First-principles data

Task: estimate the r2SCAN, with independent particles result for CaPr2In3 in P4/mmm.
Answer: film k at 365 nm 2.87 and real part of the film's complex refractive index at 365 nm 1.55

Q: What does HSE06 give for jervisite (NaO₆ScSi₂)?
A: The computed direct band gap is 7.21 eV, the density ρ is 3.19 g/cm3 and the energy relative to the most stable decomposition products is -25 meV per atom.

Task: estimate the AMSET without the carriers' screening of phonons (r2SCAN's bands fitted to HSE06's, with spin-orbit coupling) result for RbCuHfSe3 in P21/m.
Answer: AMSET-calculated electron mobility μ_e at 600 K 6 cm² V⁻¹ s⁻¹, AMSET power factor at 600 K and optimal electron doping 4.9 μW/(cm K²), n-type Seebeck coefficient S (10¹⁹ cm⁻³, 600 K, AMSET) -415 μV K⁻¹, ZT at optimal n-type doping (T = 600 K, assumed κ_L) 0.24, μ_e (AMSET, 600 K, second-best axis) 2 cm² V⁻¹ s⁻¹ and 1/τ_POP (electrons, pure crystal, 600 K) 400.6 per ps

Q: What does r2SCAN+rVV10 give for the (202̄5) surface plane of BiHgNa₃ in R3m, #160?
A: The surface energy γ is 0.4 J/m^2.

Q: What does HSE06 give for S₃V in P2₁/m, #11?
A: The computed direct band gap is 1.84 eV.

Q: What does Boltzmann transport at a constant relaxation time (r2SCAN's bands fitted to HSE06's, with spin-orbit coupling) give for kochkarite (PbBi4Te7) in P-3m1 (temperature: 600, bands: hse06, doping: 20)?
A: The constant-relaxation-time thermoelectric power for 10²⁰ holes/cm³ at 600 K is 151 μV K⁻¹, the conductivity effective mass at a hole concentration of 10²⁰ cm⁻³ and 600 K is 0.19 m_e, the N_v*K* for holes (p = 10²⁰ cm⁻³, T = 600 K) is 6.8, the maximum p-type power factor at 600 K (τ = 10 fs) is 34.8 μW/(cm K²), the p-type PF_max (best axis, 600 K, τ = 10 fs) is 43.1 μW/(cm K²) and the p-type PF_best/PF_worst at 600 K and the optimal doping for the best axis is 2.4.

Q: What does r2SCAN give for CdCu₂GeS₃Se in Cm, #8?
A: The average volume per atom is 21 Å³/atom.

Q: What does r2SCAN's bands fitted to HSE06's (with spin-orbit coupling) give for BeHgTe₂ in I4̄2d, #122?
A: The HSE06+SOC band gap of the bands used is 1.61 eV.

Task: estimate the r2SCAN+DMFT at 600 K with a fixed double counting result for B₆Co₁₂Gd in R3̄m, #166.
Answer: T_vis of a 10 nm metal film from DMFT 25 %, energy gap of the paramagnetic phase in the DMFT optical-response calculation 0.0 eV, ratio of DMFT to DFT optical spectral weight up to 0.5 eV 88 %, DMFT absorption coefficient at 5000 nm 31.5 per μm, DMFT reflectance at 5000 nm 87 % and share of incident solar energy absorbed by a flat surface in DMFT 39.3 %

Task: estimate the r2SCAN result for Al₁₀PrRu₂ in Cmcm, #63.
Answer: average volume per atom 16 Å³/atom

Task: estimate the HSE06 result for Bi₇NbO₂₁Ti₄ in C2, #5.
Answer: computed bandgap energy 3.8 eV

In the lab, LiInSe2 (Pna21) shows a band gap of 2.83 eV (298 K).
Task: estimate the HSE06 result for chalcopyrite LiInSe2 in I-42d.
Answer: computed direct band gap 2.61 eV